According to PBEsol, W₂Si (013) in No. 70 has a surface formation energy of 2.79 J m⁻².
At the r²SCAN+rVV10 level, the (10-1) surface of Ga3Mo(NO2)4(NO3)16 in P1 (remark: perhaps lowered by a distortion) shows a surface formation energy of 0.19 J m⁻².
According to r²SCAN, the (10-10) surface of 6H-SiC in P63mc has a surface formation energy of 3.59 J m⁻². Experimentally, SiC (hexagonal, P63mc) has a mean surface energy of 3 J/m².
At the r²SCAN level, YMoC₂ (100) in No. 62 shows a surface formation energy of 2.12 J m⁻².
At the r²SCAN level, Tl₃Cu₃Ta₂S₈ (001) in No. 5 shows a surface formation energy of 0.13 J m⁻².
At the r²SCAN level, Zr₃FeN (001) in No. 63 shows a surface formation energy of 1.98 J m⁻².
At the r²SCAN+U level, Ca₂MnF₆ (011̄1) in No. 164 shows a surface formation energy of 0.46 J m⁻².
At the r²SCAN+rVV10 level, the (10-17) surface of NaBiTe2 in R-3m shows a surface formation energy of 0.40 J m⁻².
At the r²SCAN level, Ho₄Tl₅ (303̄4) in No. 193 shows a surface formation energy of 0.92 J m⁻².
At the r²SCAN+rVV10 level, TmNb₂Al₄ (301) in No. 139 shows a surface formation energy of 2.09 J m⁻².
According to r²SCAN, Zr₃GaC (023) in No. 63 has a surface formation energy of 2.00 J m⁻².
According to r²SCAN, LaZnGa (101̄2) in No. 194 has a surface formation energy of 0.84 J m⁻².
According to r²SCAN, the (211) surface of CaPd4Ge2 in P42/mnm has a surface formation energy of 1.17 J m⁻².
According to r²SCAN, Ta₂CrRe (111) in No. 225 has a surface formation energy of 2.90 J m⁻².
According to r²SCAN, Tl₈Ti₈W₇TeO₄₀F₈ (100) in No. 5 has a surface formation energy of 0.70 J m⁻².
At the r²SCAN+rVV10 level, Ag₂CdGeTe₂S₂ (101) in No. 5 shows a surface formation energy of 0.44 J m⁻².
According to r²SCAN+rVV10, alpha-Hf (101̄2) has a surface formation energy of 2.35 J m⁻².
At the r²SCAN+rVV10 level, orthorhombic perovskite BaHfS₃ (001) shows a surface formation energy of 0.80 J m⁻².
At the r²SCAN+rVV10 level, the (11-1) surface of LaSbO4 in P21/c shows a surface formation energy of 1.05 J m⁻².
According to r²SCAN, the (01-12) surface of Ca7Zr8Ge(BO3)16 in R3 has a surface formation energy of 0.76 J m⁻².
According to r²SCAN, Zr₆C₂O (110) in No. 58 has a surface formation energy of 2.01 J m⁻².
According to r²SCAN, YZrMn₄Ge₄ (102) in No. 123 has a surface formation energy of 1.20 J m⁻².
According to r²SCAN, Na₇LiSr₈Mn₈H₄₈ (011̄) in No. 8 (remark: may be polar) has a surface formation energy of 0.41 J m⁻².
At the r²SCAN level, KTaWO₆ (001) in No. 46 shows a surface formation energy of 0.68 J m⁻².
At the r²SCAN level, the (210) surface of ScC in Pnma shows a surface formation energy of 1.69 J m⁻².
At the r²SCAN level, the (111) surface of AuZnGa in F-43m shows a surface formation energy of 0.79 J m⁻².
At the r²SCAN level, the (01-12) surface of W9C4 in R32 shows a surface formation energy of 3.08 J m⁻².
According to r²SCAN, IrAl₂ (102) in No. 62 has a surface formation energy of 1.73 J m⁻².
According to r²SCAN+rVV10, the (100) surface of rock-salt CaS in Fm-3m has a surface formation energy of 0.63 J m⁻².
At the r²SCAN+rVV10 level, Hf₄SiC₂ (001) in No. 63 shows a surface formation energy of 2.50 J m⁻².
At the r²SCAN+rVV10 level, zincblende MgSe (110) shows a surface formation energy of 0.64 J m⁻².
At the PBEsol level, hexagonal WC (112̄0) in No. 187 shows a surface formation energy of 4.17 J m⁻². Experimentally, WC (P-6m2) has a mean surface energy of 2.8 J/m².